DFT results

According to HSE06, Pb2SnTiO6 (space group P4/mmm) has a theoretical direct gap Eg,dir of 3.054 eV and a median optical transition energy E_med of 7.205 eV.